Calculated properties

Calculations on the (001) surface of Ti3B3N (space group Cmcm) (7.5 Å film) with r2SCAN yield a specific surface energy of 3.38 J/m².

Calculations on V2WMo2(0001) (space group No. 166) (17.7 Å film) with MS-B86bl (remark: doubtful: it includes the strain energy of another functional's geometry) yield a specific surface energy of 3.30 J/m².

With BLYP, we obtain for matlockite-type BaFI(100) (4.6 Å film) (remark: doubtful: it includes the strain energy of another functional's geometry) a specific surface energy of 0.04 J/m².

Calculations on TaCo2Al(110) (space group No. 225) (8.3 Å film) with LDA (remark: doubtful: it includes the strain energy of another functional's geometry) yield a specific surface energy of 2.44 J/m².

With HSE12, we obtain for RuRh4Al5(110) (space group No. 123) (4.2 Å film) (remark: doubtful: it includes the strain energy of another functional's geometry) a specific surface energy of 2.48 J/m².

With PBEsol, we obtain for the (001) surface of Hf2Zn3 (space group Cmcm) (6.3 Å film) a specific surface energy of 1.85 J/m².

Calculations on KLi2As(010) (space group No. 59) (9.9 Å film) with HSE06 yield a specific surface energy of 0.40 J/m².

With PBEsol, we obtain for VNi2Ga(100) (space group No. 139) (5.9 Å film) a specific surface energy of 2.16 J/m².

Calculations on CoNi3(10-10) (space group No. 166) (5.6 Å film) with r2SCAN yield a specific surface energy of 2.55 J/m².

Calculations on LaAuAgGe2(100) (space group No. 119) (6.5 Å film) with HISS (remark: doubtful: it includes the strain energy of another functional's geometry) yield a specific surface energy of 1.25 J/m².

Calculations on LaIrGe2(001) (space group No. 63) (8.7 Å film) with r²SCAN+SOC (remark: doubtful: it includes the strain energy of another functional's geometry) yield a specific surface energy of 1.13 J/m².

With r2SCAN, we obtain for LuTlPo2(11-20) (space group No. 166) (4.4 Å film) a specific surface energy of 0.30 J/m².

With r2SCAN, we obtain for the (001) surface of LaFeAl4 (space group Pmma) (6.9 Å film) a specific surface energy of 1.03 J/m².

With PET-OMat-S (machine-learned potential), we obtain for Zr3PdZn2(101) (space group No. 123) (12.5 Å film) a specific surface energy of 1.52 J/m².

Calculations on the (100) surface of Ge5Si3C2 (space group Imm2) (7.2 Å film) with rev-vdW-DF2 (remark: doubtful: it includes the strain energy of another functional's geometry) yield a specific surface energy of 1.05 J/m².

Calculations on the (001) surface of RuZnO4 (space group P2/c) (7.5 Å film) with optPBE-vdW (remark: doubtful: it includes the strain energy of another functional's geometry) yield a specific surface energy of 1.10 J/m².